Computed values

compound	case	theory	remark	result
water-induced Ge–H scission in GeH3-H under aqueous conditions	in neat water with 3 additional explicit waters, direct route without adduct formation	r2SCAN-D4/SMD//B3LYP-D4	this method missed its lab check; the change with temperature is unreliable; ωB97M-V's barriers for Ge and SiGe are far above those from measured etch rates	decadic logarithm of the Eyring–Polanyi rate per bond in s⁻¹ at 80 °C in neat water -12.8; decadic logarithm of the Eyring–Polanyi rate per bond in s⁻¹ at 160 °C in neat water -9.3
surface reaction CH3C(CH)NCHC_ads → CH3C(CH)N_ads + CHC_ads on CoSi2(111), Si termination	-	harmonic transition-state theory on optB88-vdW//rev-vdW-DF2	the same calculation in rev-vdW-DF2 missed its lab check on barriers	log10 of the forward rate constant in s⁻¹ at 200 °C 0.5; log10 of the forward rate constant in s⁻¹ at 300 °C 3.0; log10 of the forward rate constant in s⁻¹ at 400 °C 4.7; log10 k_b (s⁻¹ per site, unit coverages) at 300 °C 4.1
m-HfO2 (-111) slab in vacuum (P21/c, 3 cation layers)	4 × (O → 2 F) per face per cell, cell area 44 Å²	r2SCAN+rVV10	not checked against measurements	cation layer 1–2 spacing (surface layer = 1, avg. of both sides) 3.311 Å
gas-phase dissociative electron attachment e⁻ + SeCl(OiPr) → Se(OiPr) + Cl⁻	-	r2SCAN-D4//ωB97X-D3(BJ)	not checked against measurements	thermodynamic energy threshold E_thr at 0 K -0.89 eV